First-principles data

Within DFT (r2SCAN), Al1 As1 B2 P2(100) (I4̄m2) (6.9 Å film) is found to have an E_surf of 1.2 J m⁻².
Heusler ScNi₂Ga(110) (6.3 Å film) was studied in DFT (r2SCAN), where its E_surf equals 1.5 J m⁻².